First-principles data

Compound  Space group  Case  Method  Remark  Result  lab value
Ge3 S1 Se1 Te1  P3m1  (11-20) face, 4.0 Å thick film  GGA-PBEsol  -  electron affinity 3.9 eV  -
O2 Ti1  C2  -  GGA-PBE  -  lattice constant a 8.719 Å; lattice constant b 13.70 Å; lattice constant c 5.584 Å; β of the conventional cell 113.9 °  -
Ag1 Al1 Cu1  Imm2  -  PET-MAD-S 1.6 (machine-learned potential)  doubtful  energy of formation -0.1 eV/atom  -
moissanite-6H (SiC)  -  neutral C monovacancy (site 3 of 3), calculated in a cell of 48 atoms  revPBE+D3(BJ)  -  calculated widest gap near the Fermi level 0.662 eV; calculated gap between filled and empty levels 0.126 eV  undoped SiC (6H, P63mc): band gap 3.0 eV (indirect)
Br3 Ca1 Cs1  P6_3/mmc  (10-10) face, 13.4 Å thick film  GGA-PBEsol  -  calculated smallest direct gap 4.244 eV  -
AgCuAl3  P3m1  neutral Al vacancy (12-fold site), 30-atom cell, from the pure elements  r²SCAN  -  defect formation energy 0.1 eV  -
WMoSe4  P-6m2  neutral Mo-on-W antisite, under +3% of biaxial strain in the (0001) plane, 24-atom cell, from the pure elements  PBE+D3(BJ)  -  defect formation energy -0.4 eV  -
Sn2S3Se  Cm  sheet, 1 layer  r2SCAN+D3(BJ)  doubtful  ionization energy 6.6 eV  -